Q: What does r2SCAN+rVV10 give for a substitutional iridium impurity at the titanium site in LN-type zinc metatitanate (1 in 8)?
A: The net spin magnetization integrated over the cell is 1 Bohr magnetons.

Task: estimate the r2SCAN result for the neutral gallium vacancy (site 2 of 4) in Ga₄Al₂P₅As (#156) (36-atom cell) (remark: doubtful).
Answer: net spin magnetization integrated over the cell 0.980 Bohr magnetons

Q: What does r2SCAN give for a substitutional magnesium impurity at the aluminum site in Al₂MnWO₈ (#65) (1 in 4)?
A: The net spin magnetization integrated over the cell is 5.016 Bohr magnetons and the highest spin moment of any atom is 2.576 Bohr magnetons.

Q: What does AM05 give for a substitutional nitrogen impurity at the oxygen site (next to 2 Fe and 2 Ti) in FeTi₂O₅ (iron dititanate) (#2) (1 in 20) (remark: doubtful)?
A: The net spin magnetization integrated over the cell is 0.030 Bohr magnetons and the highest spin moment of any atom is 3.628 Bohr magnetons.

Q: What does LDA give for a neutral fluorine interstitial in Bi₃SbSe₃Te₃ (#8) (30-atom cell) (remark: doubtful)?
A: The net spin magnetization integrated over the cell is 0.000 Bohr magnetons and the highest spin moment of any atom is 0.000 Bohr magnetons.

Task: estimate the vdW-DF-cx result for the neutral chromium vacancy in KCrO₂ (potassium chromite) (#194) (32-atom cell) (remark: not the ground state).
Answer: net spin magnetization integrated over the cell 18 Bohr magnetons and highest spin moment of any atom 2.729 Bohr magnetons

Q: What does PBEsol+D3 give for a substitutional bismuth impurity at the zinc site (site 3 of 4) in BeZn₄Te₅ (#160) (1 in 16) (remark: doubtful: the moment doesn't fit the electron count, so bands are partly filled on this k-mesh)?
A: The net spin magnetization integrated over the cell is 0.640 Bohr magnetons and the highest spin moment of any atom is 0.142 Bohr magnetons.

Task: estimate the r2SCAN result for the neutral antimony vacancy in Cs₄Cu₂SbBi (#38) (32-atom cell).
Answer: net spin magnetization integrated over the cell 1 Bohr magnetons and highest spin moment of any atom 0.034 Bohr magnetons